crystal & system & functional & remark & RA_doped − RA_clean [fΩ m²] & specific resistance [fΩ m²] & ⟨R⟩, average electron reflection probability [%] & G/A (Landauer) [×10¹⁵ S/m²] \\
\hline
Ag substituting for Ru at the Σ3 (112)[1-10] symmetric tilt grain boundary in CsCl-type RuAl & 2.29 solute atoms per nm² & LAK + Landauer transport & the same calculation in r2SCAN missed its lab check on pure metals' clean boundaries; the solute hardly binds there; the solute's site lies off the boundary plane; may not be converged & 0.156 & 0.853 & 53.8 & 0.6304 \\